DFT results

Formula & Space group & Theory & Result \\
\hline
Ca$_{3}$Pb & Pm$\bar{3}$m & r²SCAN & EFG V$_{zz}$ (Ca) -0.71 ×10²¹ V/m²; EFG asymmetry parameter η at the Ca site 0.00; magnitude of C$_{Q}$(Ca) 0.696 MHz; highest nuclear quadrupole resonance frequency of calcium 0.149 MHz; EFG V$_{zz}$ (Pb) 0.00 ×10²¹ V/m² \\
MgTi$_{2}$Ir$_{2}$CuAl$_{2}$ & P$\bar{4}$m2 & r²SCAN & EFG V$_{zz}$ (Mg) 0.09 ×10²¹ V/m²; EFG asymmetry parameter η at the Mg site 0.00; magnitude of C$_{Q}$(Mg) 0.453 MHz; highest nuclear quadrupole resonance frequency of magnesium 0.136 MHz; EFG V$_{zz}$ (Ti) -0.77 ×10²¹ V/m²; EFG asymmetry parameter η at the Ti site 0.76 \\
AgZn$_{2}$WO$_{6}$ & P2$_{1}$/c & r²SCAN & EFG V$_{zz}$ (Ag) 4.85 ×10²¹ V/m²; EFG asymmetry parameter η at the Ag site 0.77; EFG V$_{zz}$ (Zn) 4.49 ×10²¹ V/m²; EFG asymmetry parameter η at the Zn site 0.98; magnitude of C$_{Q}$(Zn) 13.2 MHz; highest nuclear quadrupole resonance frequency of zinc 3.52 MHz \\
Y$_{5}$BTe$_{2}$ & Pbam & r2SCAN+rVV10 & EFG V$_{zz}$ (B) -0.50 ×10²¹ V/m²; EFG asymmetry parameter η at the B site 0.97; magnitude of C$_{Q}$(B) 0.489 MHz; highest nuclear quadrupole resonance frequency of boron 0.280 MHz; EFG V$_{zz}$ (Te) -7.19 ×10²¹ V/m²; EFG asymmetry parameter η at the Te site 0.73 \\
Na$_{3}$Cu(CO$_{3}$)(PO$_{4}$) & P2$_{1}$/m & r2SCAN+U & EFG V$_{zz}$ (Cu) -18.6 ×10²¹ V/m²; EFG asymmetry parameter η at the Cu site 0.47; magnitude of C$_{Q}$(Cu) 98.8 MHz; highest nuclear quadrupole resonance frequency of copper 51.2 MHz; EFG V$_{zz}$ (C) 3.01 ×10²¹ V/m²; EFG asymmetry parameter η at the C site 0.20 \\
Bi2(CO3)3 & I213 & r²SCAN & EFG V$_{zz}$ (Bi) 6.05 ×10²¹ V/m²; EFG asymmetry parameter η at the Bi site 0.00; magnitude of C$_{Q}$(Bi) 61.7 MHz; highest nuclear quadrupole resonance frequency of bismuth 10.3 MHz; EFG V$_{zz}$ (C) 3.85 ×10²¹ V/m²; EFG asymmetry parameter η at the C site 0.23 \\
Nb$_{2}$Fe$_{3}$Rh & P6$_{3}$/mmc & r²SCAN & EFG V$_{zz}$ (Nb) 1.55 ×10²¹ V/m²; EFG asymmetry parameter η at the Nb site 0.00; magnitude of C$_{Q}$(Nb) 12.0 MHz; highest nuclear quadrupole resonance frequency of niobium 2.00 MHz; EFG V$_{zz}$ (Fe) 3.26 ×10²¹ V/m²; EFG asymmetry parameter η at the Fe site 0.90 \\
La$_{3}$SbO$_{3}$ & C2/m & r²SCAN & EFG V$_{zz}$ (Sb) 3.70 ×10²¹ V/m²; EFG asymmetry parameter η at the Sb site 0.28; magnitude of C$_{Q}$(Sb) 48.6 MHz; highest nuclear quadrupole resonance frequency of antimony 14.4 MHz \\